Simulation summary

Q: What does HSE06 give for monoclinic scandium sesquioxide?
A: The calculated bandgap is 5.26 eV.
When Sc2O3 (cubic, Ia-3) is measured, the band gap is 6.0 eV.

Q: What does GW (G0W0@r2SCAN) give for ordered Mg0.75Hg0.25Se [#166]?
A: The calculated minimum direct band gap is 1.480 eV.